CuO (No. 87) by DFT-r2SCAN => shortest Cu–O bond length 1.94 Å
BiCu2O3 (P21/c) by DFT-r2SCAN => J_s 0.14 T, spin polarization at the Fermi level -94 %
ordered Ba0.5Sr1.5Cu (No. 12) by r²SCAN+rVV10 => ρλ product along the least favorable axis 49.0 ×10⁻¹⁶ Ω m², current spin polarisation P 7 %
Y5ZnTe4 (I4/m) by r²SCAN+rVV10 => abs. cross section per particle volume (small sphere in water, 400–700 nm) 19 μm²/μm³, abs. cross section per particle volume (small sphere in water, 700–1350 nm) 10 μm²/μm³
BaZnFeF7 (P21/c) by r²SCAN+U => average on-site plus induced spin moment μ_s per Fe 5 μ_B
Ir3Pa (No. 221) by DFT-r2SCAN => plasma energy 5.79 eV, rms electron group velocity at E_F 7.13 ×10⁵ m/s, resistivity–mean free path product (ρλ) 10.8 ×10⁻¹⁶ Ω m²
RuPbF7 (No. 2) by r²SCAN+rVV10 => heat of formation -2.25 eV/atom
PtB (P-1) by DFT-r2SCAN => heat of formation -0.15 eV/atom
VCeLaN4 (No. 63) by DFT-r2SCAN => absolute value of the nuclear quadrupole coupling constant of vanadium 8.24 MHz, position of the highest-frequency peak in the vanadium NQR spectrum 1.77 MHz
AlIn2P3 (No. 119) by DFT-r2SCAN => effective mass of holes in the a–b plane 0.42 m0, m_h* along c 0.55 m0
GaCu3Ba4 (No. 25) by DFT-r2SCAN => ρλ product along the least favorable axis 43.2 ×10⁻¹⁶ Ω m²
Mg4IrAg (C2/m) by DFT-r2SCAN => average Bader volume per Mg atom 7.2 Å³, average Bader volume per Ir atom 43.5 Å³, average Bader volume per Ag atom 35.8 Å³
TlCsO2 (No. 166) by r²SCAN shifted to the HSE06 gap => static refractive index n(0) 2.21, high-frequency dielectric constant 4.90, refractive index at 589 nm 2.37, double refraction at long wavelengths 0.130, birefringence at 589 nm 0.109, direct absorption onset at α = 1 μm⁻¹ 2.40 eV
Pt2CoCaSi2 (No. 65) by DFT-r2SCAN => absolute value of the nuclear quadrupole coupling constant of cobalt 38.3 MHz, position of the highest-frequency peak in the cobalt NQR spectrum 8.17 MHz, V_zz at the Si nucleus -4.29 ×10²¹ V/m², EFG asymmetry parameter η at the Si site 0.02
BaAs (C2/m) by r²SCAN+SOC => valence-band spin-splitting energy 0.00 meV, linear-in-k valence-band spin-splitting parameter 0.00 eV Å, SOC-induced conduction-band spin splitting 0.00 meV, spin-splitting strength α in the conduction band 0.00 eV Å
SnAu7Ca2 (No. 115) by DFT-r2SCAN => average Bader volume per Ca atom 14.2 Å³, average Bader volume per Au atom 24.2 Å³, average Bader volume per Sn atom 20.0 Å³